DFT results

Task: estimate the HSE06 hybrid DFT result for MoN2Zr [Pnma, orthorhombic] (remark: without scattering by electrons; metallic, and in good metals electrons carry most of the heat; the lattice part leaves out scattering by electrons, so may be too high).
Answer: lattice thermal conductivity along a at 300 K by the Boltzmann equation in HSE06 6.06 W/(m K), lattice thermal conductivity along b at 300 K by the Boltzmann equation in HSE06 11.72 W/(m K), lattice thermal conductivity along c at 300 K by the Boltzmann equation in HSE06 6.18 W/(m K), mean lattice thermal conductivity with one isotope of each element at 300 K by the Boltzmann equation in HSE06 8.45 W/(m K) and lattice thermal conductivity in its best direction at 300 K by the Boltzmann equation in HSE06 11.72 W/(m K)

Task: estimate the r2SCAN meta-GGA result for KO7V3 [Pmmn, orthorhombic].
Answer: bulk modulus 35 GPa

Task: estimate the DD-r²SCANH with spin-orbit coupling result for rutile germania [P42/mnm, tetragonal].
Answer: theoretical band gap 4.97 eV
In the lab, GeO2 (P42/mnm) shows a band gap of 4.68 eV (rutile).

Q: What does HSE06 hybrid DFT give for AgCd2InSe4 [I-42m]?
A: The theoretical least direct gap is 1.17 eV.

Task: estimate the Meep, on r²SCAN+rVV10 result for Ag3GeTe4 [Pm-3m].
Answer: wire-grid extinction ratio at 248 nm 20.2 dB and wire-grid transmittance at 248 nm 45 %

Q: What does r²SCAN+rVV10 give for chalcopyrite silver indium telluride?
A: The lattice thermal conductivity along a at 300 K by the Boltzmann equation in r2SCAN is 1.54 W/(m K), the lattice thermal conductivity along b at 300 K by the Boltzmann equation in r2SCAN is 1.54 W/(m K), the lattice thermal conductivity along c at 300 K by the Boltzmann equation in r2SCAN is 1.65 W/(m K), the free path beyond which half of the heat is carried at 300 K by the Boltzmann equation in r2SCAN is 97.8 nm, the mean lattice thermal conductivity with one isotope of each element at 300 K by the Boltzmann equation in r2SCAN is 1.58 W/(m K) and the share of the heat-carrying phonons' scattering that is by four-phonon collisions at 300 K by the Boltzmann equation in r2SCAN is 35.5 %.
As measured, it has a thermal conductivity of 1.55 W/(m K) (chalcopyrite) and a thermal conductivity of 0.015 W/(cm K) (chalcopyrite).

Task: estimate the r2SCAN meta-GGA result for Sc2Ni2Tl [Cmmm].
Answer: shear modulus 37 GPa and Young's modulus 99 GPa

Q: What does r2SCAN meta-GGA give for the (001) surface of AgGa(SO4)2 [C2/m]?
A: The surface energy is 0.35 J/m2.

Q: What does r2SCAN meta-GGA give for GaPZr4 [P4/mcc, tetragonal]?
A: The net magnetic moment is 0.00 μB/atom.

Task: estimate the r2SCAN meta-GGA result for Na2Se2O7 [P-1].
Answer: net magnetic moment 0.00 μB/atom

Task: estimate the r²SCAN+rVV10 result for F6Ga2Zr [P-3m1, trigonal].
Answer: net magnetic moment 0.00 μB/atom

Q: What does r2SCAN meta-GGA give for AgCd2InS4 [Cm, monoclinic]?
A: The volume is 25.0 Å³/atom.

Task: estimate the Boltzmann equation in r²SCAN, with Zn's mass set to 9 result for chalcopyrite ZnSiAs2 [I-42d] (temperature: 300, mass of: Zn, mass: 9.0).
Answer: mean lattice thermal conductivity at 300 K by the Boltzmann equation in r2SCAN, with one element's mass changed 66.26 W/(m K), lattice thermal conductivity in its best direction at 300 K by the Boltzmann equation in r2SCAN, with one element's mass changed 69.47 W/(m K), lattice thermal conductivity in its worst direction at 300 K by the Boltzmann equation in r2SCAN, with one element's mass changed 64.66 W/(m K), ratio of the best direction's lattice thermal conductivity to the worst's at 300 K by the Boltzmann equation in r2SCAN, with one element's mass changed 1.07, mean lattice thermal conductivity with one isotope of each element at 300 K by the Boltzmann equation in r2SCAN, with one element's mass changed 66.98 W/(m K) and mean width of the phonons, as a share of their frequency, at 300 K by the Boltzmann equation in r2SCAN, with one element's mass changed 0.30 %

Q: What does r2SCAN meta-GGA give for AgCs2NbSe4 [Fddd, orthorhombic]?
A: The density is 4.49 g/cm³, the energy above competing phases is -25 meV/atom and the cohesive energy is 3.74 eV/atom.

Q: What does r2SCAN meta-GGA give for C4HfZr3 [Pm-3m, cubic]?
A: The shear modulus is 177 GPa and the Young's modulus is 425 GPa.

Task: estimate the r2SCAN meta-GGA result for the (10-10) surface of Sc2MgZn3 [P-3m1].
Answer: work function 3.78 eV